DFT results

Q: What does r²SCAN+rVV10 give for Sn2GeO4 (P-1)?
A: The net magnetization is 0.00 μ_B/atom.